β-Si3N4(0001) terminated with 6.0 NH2 and 6.0 NH groups per nm², reaction N-AlEt2* + NH3 + NH3 → N-AlEt(NH2)* + C2H6 + NH3 (co-reactant's ligand exchange; following N-H* + AlEt3 → N-AlEt2* + C2H6; the grafted Al is bonded to one N and two NH2 of the surface), 1.50 nm² supercell | r2SCAN+rVV10 (remark: includes a rearrangement of the surface; other bonds change too) | zero-point correction to the co-adsorption energy of both molecules before reaction: 0.20 eV